{"compound": "V3Ru", "space_group": "Fm-3m", "system": "99Ru Mössbauer spectrum", "method": "r2SCAN meta-GGA", "isomer shift against Ru metal (Ru) [mm/s]": 0.30, "quadrupole coupling (Ru) [mm/s]": 0.00}
{"compound": "NbFeRuGa", "space_group": "F-43m", "system": "99Ru Mössbauer spectrum", "method": "r2SCAN meta-GGA", "isomer shift against Ru metal (Ru) [mm/s]": -0.24, "quadrupole coupling (Ru) [mm/s]": -0.01, "field gradient Vzz (Ru) [×10²¹ V/m²]": -0.085, "field gradient's asymmetry (Ru)": 0.00}
{"compound": "AcRuTlH6", "space_group": "P3m1", "system": "99Ru Mössbauer spectrum", "method": "r2SCAN meta-GGA", "isomer shift against Ru metal (Ru) [mm/s]": -0.22, "quadrupole coupling (Ru) [mm/s]": -0.32, "field gradient Vzz (Ru) [×10²¹ V/m²]": -4.10, "field gradient's asymmetry (Ru)": 0.00}
{"compound": "NaRu(PO4)2", "space_group": "R-3", "system": "99Ru Mössbauer spectrum", "method": "r2SCAN meta-GGA", "isomer shift against Ru metal (Ru) [mm/s]": 0.00, "quadrupole coupling (Ru) [mm/s]": -0.15, "field gradient Vzz (Ru) [×10²¹ V/m²]": -1.97, "field gradient's asymmetry (Ru)": 0.38}
{"compound": "SrAg2RuF8", "space_group": "P2/m", "system": "99Ru Mössbauer spectrum", "method": "r2SCAN meta-GGA", "isomer shift against Ru metal (Ru) [mm/s]": -0.38, "quadrupole coupling (Ru) [mm/s]": 1.34, "field gradient Vzz (Ru) [×10²¹ V/m²]": 17.2, "field gradient's asymmetry (Ru)": 0.32}
{"compound": "La2RuAgIn", "space_group": "P21/m", "system": "99Ru Mössbauer spectrum", "method": "r2SCAN meta-GGA", "isomer shift against Ru metal (Ru) [mm/s]": 0.00, "quadrupole coupling (Ru) [mm/s]": -1.25, "field gradient Vzz (Ru) [×10²¹ V/m²]": -16.1, "field gradient's asymmetry (Ru)": 0.15}
{"compound": "CrRuIr2", "space_group": "P4/mmm", "system": "99Ru Mössbauer spectrum", "method": "r2SCAN meta-GGA", "isomer shift against Ru metal (Ru) [mm/s]": -0.06, "quadrupole coupling (Ru) [mm/s]": -0.12, "field gradient Vzz (Ru) [×10²¹ V/m²]": -1.50, "field gradient's asymmetry (Ru)": 0.00}
{"compound": "Ta3Ru4Zn", "space_group": "P4/mmm", "system": "99Ru Mössbauer spectrum", "method": "r2SCAN meta-GGA", "isomer shift against Ru metal (Ru) [mm/s]": -0.16, "quadrupole coupling (Ru) [mm/s]": 0.09, "field gradient Vzz (Ru) [×10²¹ V/m²]": 1.21, "field gradient's asymmetry (Ru)": 0.37}
{"compound": "Sc2RuZn3", "space_group": "R-3m", "system": "99Ru Mössbauer spectrum", "method": "r2SCAN meta-GGA", "isomer shift against Ru metal (Ru) [mm/s]": -0.24, "quadrupole coupling (Ru) [mm/s]": 0.00, "field gradient Vzz (Ru) [×10²¹ V/m²]": -0.037, "field gradient's asymmetry (Ru)": 0.00}
{"compound": "Y8RuZn2", "space_group": "C2/m", "system": "99Ru Mössbauer spectrum", "method": "r2SCAN meta-GGA", "isomer shift against Ru metal (Ru) [mm/s]": 0.09, "quadrupole coupling (Ru) [mm/s]": -0.43, "field gradient Vzz (Ru) [×10²¹ V/m²]": -5.57, "field gradient's asymmetry (Ru)": 0.86}
{"compound": "RuRh3Pt12", "space_group": "P4/mmm", "system": "99Ru Mössbauer spectrum", "method": "r2SCAN meta-GGA", "isomer shift against Ru metal (Ru) [mm/s]": -0.39, "quadrupole coupling (Ru) [mm/s]": 0.08, "field gradient Vzz (Ru) [×10²¹ V/m²]": 1.05, "field gradient's asymmetry (Ru)": 0.60}
{"compound": "NaLa2RuO6", "space_group": "P21/c", "system": "99Ru Mössbauer spectrum", "method": "r2SCAN meta-GGA", "isomer shift against Ru metal (Ru) [mm/s]": 0.07, "quadrupole coupling (Ru) [mm/s]": 0.10, "field gradient Vzz (Ru) [×10²¹ V/m²]": 1.28, "field gradient's asymmetry (Ru)": 0.78}
{"compound": "V6WRu", "space_group": "Amm2", "system": "99Ru Mössbauer spectrum", "method": "r2SCAN meta-GGA", "isomer shift against Ru metal (Ru) [mm/s]": 0.23, "quadrupole coupling (Ru) [mm/s]": 0.04, "field gradient Vzz (Ru) [×10²¹ V/m²]": 0.45, "field gradient's asymmetry (Ru)": 0.07}
{"compound": "Rb5RuO4F2", "space_group": "Amm2", "system": "99Ru Mössbauer spectrum", "method": "r2SCAN meta-GGA", "isomer shift against Ru metal (Ru) [mm/s]": 0.10, "quadrupole coupling (Ru) [mm/s]": 1.23, "field gradient Vzz (Ru) [×10²¹ V/m²]": 15.8, "field gradient's asymmetry (Ru)": 0.11}
{"compound": "Sc2Ru2Si2C", "space_group": "C2/m", "system": "99Ru Mössbauer spectrum", "method": "r2SCAN meta-GGA", "isomer shift against Ru metal (Ru) [mm/s]": -0.04, "quadrupole coupling (Ru) [mm/s]": 0.14, "field gradient Vzz (Ru) [×10²¹ V/m²]": 1.80, "field gradient's asymmetry (Ru)": 0.90}
{"compound": "Y3Ru2Ge", "space_group": "P4/mmm", "system": "99Ru Mössbauer spectrum", "method": "r2SCAN meta-GGA", "isomer shift against Ru metal (Ru) [mm/s]": -0.20, "quadrupole coupling (Ru) [mm/s]": 0.22, "field gradient Vzz (Ru) [×10²¹ V/m²]": 2.78, "field gradient's asymmetry (Ru)": 0.00}
{"compound": "ScZrRu2", "space_group": "Fm-3m", "system": "99Ru Mössbauer spectrum", "method": "r2SCAN meta-GGA", "isomer shift against Ru metal (Ru) [mm/s]": -0.08, "quadrupole coupling (Ru) [mm/s]": 0.00}
{"compound": "BaLaZnRuO6", "space_group": "I-4", "system": "99Ru Mössbauer spectrum", "method": "r2SCAN meta-GGA", "isomer shift against Ru metal (Ru) [mm/s]": 0.02, "quadrupole coupling (Ru) [mm/s]": -0.04, "field gradient Vzz (Ru) [×10²¹ V/m²]": -0.55, "field gradient's asymmetry (Ru)": 0.13}
{"compound": "ScHfRuGa", "space_group": "P4mm", "system": "99Ru Mössbauer spectrum", "method": "r2SCAN meta-GGA", "isomer shift against Ru metal (Ru) [mm/s]": -0.07, "quadrupole coupling (Ru) [mm/s]": 0.18, "field gradient Vzz (Ru) [×10²¹ V/m²]": 2.33, "field gradient's asymmetry (Ru)": 0.00}
{"compound": "LaMoRuP2", "space_group": "I-4m2", "system": "99Ru Mössbauer spectrum", "method": "r2SCAN meta-GGA", "isomer shift against Ru metal (Ru) [mm/s]": -0.45, "quadrupole coupling (Ru) [mm/s]": 0.68, "field gradient Vzz (Ru) [×10²¹ V/m²]": 8.77, "field gradient's asymmetry (Ru)": 0.00}
{"compound": "SnRuS", "space_group": "P21/c", "system": "99Ru Mössbauer spectrum", "method": "r2SCAN meta-GGA", "isomer shift against Ru metal (Ru) [mm/s]": -0.44, "quadrupole coupling (Ru) [mm/s]": 0.28, "field gradient Vzz (Ru) [×10²¹ V/m²]": 3.62, "field gradient's asymmetry (Ru)": 0.98}
{"compound": "NbNiRu2", "space_group": "P4/mmm", "system": "99Ru Mössbauer spectrum", "method": "r2SCAN meta-GGA", "isomer shift against Ru metal (Ru) [mm/s]": 0.03, "quadrupole coupling (Ru) [mm/s]": 0.18, "field gradient Vzz (Ru) [×10²¹ V/m²]": 2.30, "field gradient's asymmetry (Ru)": 1}
{"compound": "Y2RuAl", "space_group": "P4/mmm", "system": "99Ru Mössbauer spectrum", "method": "r2SCAN meta-GGA", "isomer shift against Ru metal (Ru) [mm/s]": -0.13, "quadrupole coupling (Ru) [mm/s]": 0.23, "field gradient Vzz (Ru) [×10²¹ V/m²]": 2.91, "field gradient's asymmetry (Ru)": 0.00}
{"compound": "MnRuAs2", "space_group": "Pmn21", "system": "99Ru Mössbauer spectrum", "method": "r2SCAN meta-GGA", "isomer shift against Ru metal (Ru) [mm/s]": -0.52, "quadrupole coupling (Ru) [mm/s]": 0.15, "field gradient Vzz (Ru) [×10²¹ V/m²]": 1.88, "field gradient's asymmetry (Ru)": 0.61}